F (Fmmm) by r2SCAN+D3(BJ) (remark: doubtful: two programs disagree under rVV10) -> volume 14.6 Å³ per atom
B2 MnPd, (001) plane strained biaxially by +2.4% by PBEsol (remark: not the ground state) -> net magnetic moment 2.21 μB per atom
HfSeH₂ (R3m) by PBEsol -> elastic constant C44 55.92 GPa, Poisson's ratio (Hill average) 0.228, longitudinal speed of sound in a polycrystal 4.862 km/s, transverse speed of sound in a polycrystal 2.886 km/s, elastic Debye temperature 419.0 K
LiCuIn₂Te₂Se₂ (Fmm2) by PBE0-1/3 -> volume 28.2 Å³ per atom
LaCuGa₆ intermetallic (P4/mmm) by PBEsol (remark: without LO-TO splitting) -> highest zone-center phonon frequency 266 cm⁻¹
potassium neodymium selenide (KNdSe₂) (R3̄m) by HISS -> volume 31.0 Å³ per atom
tantalum gallium antimonide (Ta₆GaSb) (Pm3̄) by HISS -> computed band gap 0.00 eV
NaSe3 (Imm2) by PBEsol -> lowest optical phonon at the zone centre (negative if imaginary) 63.13 cm⁻¹